When a complex of In-site Ga and In-site Ga in bixbyite indium sesquioxide (charge +1, spin 1/2, on the In site with 6 O at a mean 2.18 Å and the In site with 6 O at a mean 2.19 Å, about C1 symmetry, nucleus: In with 6 O at 2.13 to 2.21 Å, 2.19 Å from the atom with the most spin) is calculated with r2SCAN on HSE06 geometries, the CQ(¹¹⁵In) is -86.1 MHz and the integrated spin magnetization in the atom's Voronoi volume is -0.009 electrons.